Simulation summary

When an In atom (bonded to 6 O at 2.06 to 2.31 Å) in amorphous In-Zn oxide (In:Zn = 1:5) (defect-free, quenched sample 3) is calculated with HSE06 on r2SCAN geometries (remark: such values missed their lab check, which had only other elements; a learned potential made the glass), the ¹¹⁵In quadrupolar coupling constant C_Q is -272 MHz.

When a C atom (in C6H5CoO; bonded to H, 2 C and Co, and to Ti of the surface) of the adsorbed product of the step CoCp(CO)2 → Co(C5H5)(CO)* + CO* on Ti(0001) (clean surface) (surface concentration Γ = 0.84 nm⁻²) is calculated with RPBE ΔSCF on r2SCAN+rVV10 geometries (remark: its lab check passed, but had no case like this; the product may have lower forms), the BE(C 1s) relative to the Fermi edge with single-line experimental calibration is 284.84 eV.

When the aqueous oxidation of the Si-Si bond of SiHF2-SiH3 (a cluster model of silicon) by peracetic acid with HF (3 further explicit waters, etchant at 1 mol/L, its parts already together, multistep oxidation) is calculated with ωB97M-V/C-PCM//B3LYP-D4 (remark: this method missed its lab check; the change with temperature is unreliable), the log10 of the reaction rate per bond in 1/s from the Eyring equation at 80 °C with the preassociated etchant complex at 1 M is 1.8.

When H3PO4-mediated hydrolytic Ge–Ge scission of GeH(OH)2-GeH3, a cluster model for germanium, in water (direct mechanism with no adduct intermediate, 3 additional explicit waters, etchant concentration 1 mol/L) is calculated with r2SCAN-D4/SMD//B3LYP-D4 (remark: this method missed its lab check), the Gibbs free energy of the reactant complex relative to the separated reactants at 25 °C is 5.7 kJ/mol, the Gibbs free energy of TS1 (Ge–O formation, Ge–Ge cleavage and H transfer) relative to the separated reactants at 25 °C is 141.3 kJ/mol, the relative Gibbs energy ΔG of the intermediate (bond cleaved, incoming group bound to the central atom, 25 °C, separated reactants as zero) is 131.7 kJ/mol, the relative Gibbs energy of TS2 (2 H transfers, 25 °C, separated reactants = 0) is 127.9 kJ/mol and the Gibbs free energy of the product complex relative to the separated reactants at 25 °C is 10.7 kJ/mol.

We ran PBEsol with a finer k-mesh on r2SCAN+rVV10 geometries on a shorted capacitor of polar (Pca21) Hf0.5Zr0.5O2 (001) on Ti-ended TiN(111) and under Mo(110) (8 cation planes thick, ordered alloy, rock-salt TiN and bcc Mo strained to fit the film, abrupt single-domain model, polarization counted from cubic fluorite, polarized toward the top interface) (remark: the same calculation in HSE06 missed its lab check) and found that its Schottky barrier for electrons ΦBn (P away from the contact) is 0.83 eV, its conduction-band offset from the electrode Fermi level (P toward the interface) is 1.40 eV, its p-type SBH (polarization away from the interface) is 3.22 eV and its hole SBH at the interface on the head side of the polarization vector is 2.64 eV.

When the Mn-on-Ni substitutional defect at a CsCl-type NiAl Σ5 (210)[001] symmetric tilt CSL boundary (solute coverage of 1.36 nm⁻²) is calculated with r²SCAN (remark: not checked against measurements), the E_seg at the most stable site vs. the same site type in bulk NiAl (negative if bound) is -0.54 eV.

We ran HSE on the complex formed by silicon-site hafnium and a missing nitrogen atom in beta-Si3N4 (charge -2, spin 1/2, on the N site with 3 Si at a mean 1.74 Å, about Cs symmetry, nucleus: N with 3 Si at 1.72 to 1.74 Å, 3.6 Å from the atom with the most spin, mean of 2 alike) and found that its a_iso(¹⁴N) is 6.67 MHz, its ¹⁴N anisotropic hyperfine constant b (A∥ = a + 2b) is 1.23 MHz, its ¹⁴N nuclear quadrupole coupling constant is -2.34 MHz, its asymmetry parameter η is 0.13, its N↑ − N↓ in the atom's Voronoi cell is 0.038 electrons and its net s-electron spin within the atom's projector augmented-wave sphere is 0.002 electrons.

When an O atom (neighbours Ga at 1.81 Å (which has 4 O), Zn at 1.87 Å (4 O), Zn at 2.07 Å (5 O); 2.63 Å from the defect) at an O vacancy (charge +2; the missing O was bonded to 2 Ga and 2 Zn; nearest metals Ga at 2.2 Å, Zn at 2.4 Å, Zn at 2.5 Å, Ga at 2.6 Å and Ga at 3.2 Å) in amorphous Ga-Zn-O with Ga:Zn = 1:1 is calculated with r2SCAN ΔSCF (remark: not checked against measurements; a learned potential made the glass; without the cell's charged background, about 0.2 eV higher per unit of positive charge), the ΔBE(O 1s) relative to the O mean in the defect-free film is -0.27 eV.

When the etch step HCl(g) → Cl (on 1 Zr) + H (on 1 O), with the surface's Zr-F, Zr-F and Zr-F formed, and F-Zr, Zr-F and Zr-F parted (HCl splitting its H-Cl bond, starting over Zr and O) on fluorinated monoclinic-phase ZrO2(-111), surface F density 18.0 nm⁻² (cell area 1.33 nm²) is calculated with HSE06-D3(BJ)//r2SCAN+rVV10 (remark: not checked against measurements; a higher saddle may lie on the way; the saddle covers only a later part of the step; the saddle covers only part of the step; the surface is metastable, as it has a lower form), the backward activation energy Ea,b is 0.10 eV.

When vacancy-mediated migration of platinum in Os-Al compound OsAl [No. 221] (replacing osmium, with an osmium-site vacancy as its partner) is calculated with optB86b-vdW on r2SCAN geometries (remark: not checked against measurements; an upper bound; activation energies built on it missed their lab check), the activation energy for migration in three dimensions is 2.99 eV and the E_saddle,max (solute hops) − E_min (solute–vacancy pair) is 2.57 eV.

We ran G0W0@ωB97X-D3(BJ)//ωB97X-D3(BJ) on gaseous Pt(allyl)2 (name: bis(allyl)platinum) (remark: not checked against measurements) and found that its vertical ionization energy from occupied level 7 (counted from the HOMO, degenerate levels as one) is 12.3 eV, its vertical ionization energy from occupied level 8 (counted from the HOMO, degenerate levels as one) is 13.4 eV, its vertical ionization energy from occupied level 9 (counted from the HOMO, degenerate levels as one) is 14.0 eV, its vertical ionization energy from occupied level 10 (counted from the HOMO, degenerate levels as one) is 14.7 eV, its vertical ionization energy from occupied level 11 (counted from the HOMO, degenerate levels as one) is 16.2 eV and its vertical ionization energy from occupied level 12 (counted from the HOMO, degenerate levels as one) is 16.6 eV.

When the surface step CC(O)CCHO* + O* → CC(O)CCO* + OH* on the (100) face of iridium is calculated with RPBE//rev-vdW-DF2 (remark: a much lower path may exist), the transition-state energy relative to the separately adsorbed reactants is 1.17 eV.

We ran DD-PBE0 on O vacancy in amorphous In–Ti–O with a cation ratio In:Ti of 5:1 (averaged over sites) (remark: a learned potential made the glass; not checked against measurements) and found that its lowest single-hop vacancy migration barrier, charge +2 is 0.54 eV.

We ran rev-vdW-DF2 on atomic Cl adsorbed on Si-terminated Mo3Si(110) precovered with 4.4 Cl per nm² (1.35 nm² cell) and found that its total net Bader charge summed over the adsorbate atoms is -0.53 e, its change in work function due to adsorption is 0.12 eV and its highest harmonic wavenumber of the adsorbate is 274 cm-1.

When antipolar orthorhombic (Pbca) Hf0.5Zr0.5O2 with Al on 6.25% of the cation sites and F on 3.12% of the anion sites (stress-free, one quasi-random Hf15Zr15Al2O62F2 cell) is calculated with GGA-PBEsol (remark: not checked against measurements), the pseudocubic short-axis length is 4.996 Å, the intermediate pseudocubic lattice parameter is 5.052 Å and the longest cell edge in the pseudocubic setting is 5.201 Å.

We ran r2SCAN + spin-orbit coupling on the Pd-Be compound Pd3Be [No. 63] (remark: not checked against measurements) and found that its ballistic conductance per unit area across the (111) plane is 0.684 ×10¹⁵ S/m² and its ⟨G/A⟩ in the ballistic limit, averaged over all plane normals is 0.621 ×10¹⁵ S/m².